We ran PBE0-D3(BJ)//ωB97X-D3(BJ) on gaseous InMe2(O2CH) (name: (formato)dimethylindium) (remark: not checked against measurements) and found that its IE_v is 9.66 eV, its IE_ad is 8.73 eV, its adiabatic electron affinity EA_ad (anion undergoes rearrangement) is 0.40 eV and its vertical detachment energy of the rearranged anion is 1.82 eV.

When gaseous LaCl3(NHMe2) (name: trichloro(dimethylamine)lanthanum) is calculated with B2GP-PLYP-D3(BJ)//ωB97X-D3(BJ) (remark: not checked against measurements), the IE_v is 10.44 eV, the adiabatic ionisation potential (AIP) for forming the cation as weakly bound fragments is 8.94 eV, the E(neutral) − E(anion) with both at the neutral equilibrium geometry is 0.10 eV, the adiabatic electron affinity (AEA) is 0.60 eV and the negative-ion vertical detachment energy is 1.21 eV.

When gaseous Au(PF3) (name: (trifluorophosphine)gold) is calculated with CCSD(T)//ωB97X-D3(BJ) (remark: not checked against measurements), the IE_v is 7.50 eV, the IE_ad is 7.22 eV, the E(neutral) − E(anion) with both at the neutral equilibrium geometry is 1.10 eV, the adiabatic electron affinity (AEA) is 2.17 eV and the negative-ion vertical detachment energy is 2.91 eV.

When gaseous CrO2Cl (name: chlorodioxochromium) is calculated with B2GP-PLYP-D3(BJ)//ωB97X-D3(BJ) (remark: not checked against measurements; the double hybrid and the other functionals disagree; spin-contaminated), the IE_v is 7.22 eV, the IE_ad is 7.13 eV, the E(neutral) − E(anion) with both at the neutral equilibrium geometry is 4.50 eV and the adiabatic electron affinity (AEA) is 4.98 eV.

We ran r2SCAN-D4//ωB97X-D3(BJ) on gaseous RhF2Cl (name: chlorodifluororhodium) (remark: not checked against measurements) and found that its IE_v is 10.50 eV, its IE_ad is 10.48 eV and its E(neutral) − E(anion) with both at the neutral equilibrium geometry is 2.86 eV.

We ran B2GP-PLYP-D3(BJ)//ωB97X-D3(BJ) on gaseous InMe2(SiH3) (name: dimethyl(silyl)indium) (remark: not checked against measurements) and found that its IE_v is 8.76 eV, its IE_ad is 7.83 eV, its E(neutral) − E(anion) with both at the neutral equilibrium geometry is 0.11 eV, its adiabatic electron affinity (AEA) is 0.59 eV and its negative-ion vertical detachment energy is 1.30 eV.

When gaseous EtCHO (name: propanal) is calculated with ωB97M-V//ωB97X-D3(BJ), the IE_v is 9.99 eV and the IE_ad is 9.84 eV.

When gaseous Bi(NH2) (name: amidobismuth) is calculated with ωB97M-V//ωB97X-D3(BJ) (remark: not checked against measurements), the IE_v is 7.48 eV, the IE_ad is 7.32 eV, the E(neutral) − E(anion) with both at the neutral equilibrium geometry is 0.90 eV, the adiabatic electron affinity (AEA) is 1.01 eV and the negative-ion vertical detachment energy is 1.03 eV.

When gaseous AlHI2 (name: hydridodiiodoaluminium) is calculated with PBE0-D3(BJ)//ωB97X-D3(BJ), the IE_v is 9.42 eV and the IE_ad is 9.23 eV.

We ran r2SCAN-D4//ωB97X-D3(BJ) on gaseous SeCl(SMe) (name: chloro(methanethiolato)selenium) (remark: not checked against measurements) and found that its IE_v is 8.80 eV, its IE_ad is 8.42 eV, its E(neutral) − E(anion) with both at the neutral equilibrium geometry is 0.47 eV, its adiabatic electron affinity (AEA) is 1.76 eV and its negative-ion vertical detachment energy is 2.78 eV.

When gaseous Zr(SMe)4 (name: tetrakis(methanethiolato)zirconium) is calculated with B2GP-PLYP-D3(BJ)//ωB97X-D3(BJ) (remark: not checked against measurements), the IE_v is 8.62 eV, the IE_ad is 8.04 eV, the E(neutral) − E(anion) with both at the neutral equilibrium geometry is 0.60 eV, the adiabatic electron affinity (AEA) is 1.14 eV and the negative-ion vertical detachment energy is 1.38 eV.

When gaseous MoO2H (name: hydridodioxomolybdenum) is calculated with B2GP-PLYP-D3(BJ)//ωB97X-D3(BJ) (remark: not checked against measurements), the IE_v is 8.88 eV, the adiabatic ionization energy (rearranged cation) is 8.22 eV, the E(neutral) − E(anion) with both at the neutral equilibrium geometry is 1.49 eV and the adiabatic electron affinity (AEA) is 2.03 eV.

We ran ωB97M-V//ωB97X-D3(BJ) on gaseous GeMe(OH)3 (name: trihydroxy(methyl)germane) (remark: not checked against measurements) and found that its IE_v is 11.00 eV and its IE_ad is 10.18 eV.

When gaseous RuCp(allyl)(CO) (name: (allyl)(carbonyl)(cyclopentadienyl)ruthenium) is calculated with ωB97M-V//ωB97X-D3(BJ) (remark: not checked against measurements), the IE_v is 7.71 eV and the IE_ad is 7.16 eV.

We ran ωB97M-V//ωB97X-D3(BJ) on gaseous [LiI]2 (name: lithium iodide dimer) (remark: not checked against measurements) and found that its IE_v is 9.18 eV, its adiabatic ionization energy (rearranged cation) is 8.35 eV, its E(neutral) − E(anion) with both at the neutral equilibrium geometry is 0.08 eV, its adiabatic electron affinity EA_ad (anion undergoes rearrangement) is 0.24 eV and its vertical detachment energy of the rearranged anion is 1.36 eV.

We ran B2GP-PLYP-D3(BJ)//ωB97X-D3(BJ) on gaseous InMe(dmp) (name: (3-dimethylaminopropyl)(methyl)indium) (remark: not checked against measurements) and found that its IE_v is 5.83 eV, its IE_ad is 4.83 eV, its E(neutral) − E(anion) with both at the neutral equilibrium geometry is 0.30 eV, its adiabatic electron affinity (AEA) is 0.83 eV and its negative-ion vertical detachment energy is 1.21 eV.

We ran PBE0-D3(BJ)//ωB97X-D3(BJ) on gaseous ZnCl2(OH2) (name: aquadichlorozinc) (remark: not checked against measurements) and found that its IE_v is 10.56 eV, its IE_ad is 10.22 eV, its E(neutral) − E(anion) with both at the neutral equilibrium geometry is 0.25 eV, its electron affinity (adiabatic, anion in loosely held pieces) is 1.09 eV and its vertical detachment energy of the anion (weakly bound fragments) is 2.86 eV.

When gaseous BH2F (name: fluoroborane) is calculated with r2SCAN-D4//ωB97X-D3(BJ) (remark: this method's mean absolute error is over its lab check's limit), the IE_v is 12.24 eV.

We ran r2SCAN-D4//ωB97X-D3(BJ) on gaseous SOF2 (name: thionyl fluoride) (remark: not checked against measurements) and found that its IE_v is 12.30 eV, its IE_ad is 11.89 eV and its negative-ion vertical detachment energy is 3.38 eV.

When gaseous CoF(CO) (name: carbonylfluorocobalt) is calculated with ωB97M-V//ωB97X-D3(BJ) (remark: not checked against measurements), the IE_v is 9.29 eV and the IE_ad is 8.69 eV.

When gaseous Zn(dmae)2 (name: bis(2-dimethylaminoethoxo)zinc) is calculated with r2SCAN-D4//ωB97X-D3(BJ) (remark: not checked against measurements), the IE_v is 7.27 eV and the adiabatic ionization energy (rearranged cation) is 7.05 eV.

When gaseous Mg(NH2)(NEtMe) (name: amido(ethylmethylamido)magnesium) is calculated with r2SCAN-D4//ωB97X-D3(BJ) (remark: not checked against measurements), the IE_v is 7.05 eV, the IE_ad is 6.84 eV, the adiabatic electron affinity (AEA) is 0.40 eV and the negative-ion vertical detachment energy is 1.00 eV.

We ran PBE0-D3(BJ)//ωB97X-D3(BJ) on gaseous TiF(NH3) (name: amminefluorotitanium) (remark: not checked against measurements; a ground state's spin is unsure) and found that its IE_v is 5.99 eV, its IE_ad is 5.84 eV, its E(neutral) − E(anion) with both at the neutral equilibrium geometry is 0.47 eV and its adiabatic electron affinity (AEA) is 0.51 eV.

When gaseous PbH4 (name: lead tetrahydride) is calculated with CCSD(T)//ωB97X-D3(BJ) (remark: not checked against measurements), the IE_v is 11.06 eV and the adiabatic ionisation potential (AIP) for forming the cation as weakly bound fragments is 8.32 eV.

When gaseous WO2S (name: dioxosulfidotungsten) is calculated with ωB97M-V//ωB97X-D3(BJ) (remark: not checked against measurements), the IE_v is 9.86 eV, the IE_ad is 9.59 eV, the E(neutral) − E(anion) with both at the neutral equilibrium geometry is 3.44 eV, the adiabatic electron affinity (AEA) is 3.75 eV and the negative-ion vertical detachment energy is 4.21 eV.

When gaseous IrCp(C2H4)(CO) (name: carbonyl(cyclopentadienyl)(ethylene)iridium) is calculated with ωB97M-V//ωB97X-D3(BJ) (remark: not checked against measurements), the IE_v is 7.59 eV and the IE_ad is 7.16 eV.

When gaseous [GaH3]2 (name: gallium trihydride dimer) is calculated with r2SCAN-D4//ωB97X-D3(BJ) (remark: this method's mean absolute error is over its lab check's limit), the IE_v is 10.46 eV.

When gaseous Si(NH2)(OMe)3 (name: aminotrimethoxysilane) is calculated with B2GP-PLYP-D3(BJ)//ωB97X-D3(BJ) (remark: not checked against measurements), the IE_v is 9.88 eV and the IE_ad is 8.94 eV.

When gaseous ZnMe2(NCMe) (name: (acetonitrile)dimethylzinc) is calculated with B2GP-PLYP-D3(BJ)//ωB97X-D3(BJ) (remark: not checked against measurements), the IE_v is 8.45 eV and the IE_ad is 7.47 eV.

When gaseous ZnMe2(NHMe2) (name: (dimethylamine)dimethylzinc) is calculated with B2GP-PLYP-D3(BJ)//ωB97X-D3(BJ) (remark: not checked against measurements), the IE_v is 8.46 eV and the IE_ad is 7.47 eV.

When gaseous GaF(OH) (name: fluoro(hydroxo)gallium) is calculated with ωB97M-V//ωB97X-D3(BJ) (remark: not checked against measurements), the IE_v is 9.61 eV, the IE_ad is 8.48 eV, the E(neutral) − E(anion) with both at the neutral equilibrium geometry is 2.00 eV, the adiabatic electron affinity (AEA) is 2.53 eV and the negative-ion vertical detachment energy is 2.98 eV.

We ran r2SCAN-D4//ωB97X-D3(BJ) on gaseous HfCl3(OtBu) (name: (tert-butoxo)trichlorohafnium) (remark: not checked against measurements) and found that its IE_v is 10.06 eV, its IE_ad is 9.63 eV, its adiabatic electron affinity (AEA) is 0.60 eV and its negative-ion vertical detachment energy is 2.04 eV.